Computed values

We ran ωB97X-D3(BJ) on the gas-phase reaction Si(CH₃)₂(N(CH₃)₂)(NH₂) + NH₃ = Si(CH₃)(N(CH₃)₂)(NH₂)₂ + CH₄ and found that its Si–C interatomic distance for the bond that reacts in the first reactant is 1.87 Å, its Mayer bond order of the reacting Si-C bond in the first reactant is 1.12, its Hirshfeld partial charge on the Si atom of the first reactant is 0.43 e, its reacting H-N bond distance in reactant 2 is 1.01 Å and its MBO of the reacting H–N bond in reactant 2 is 1.00.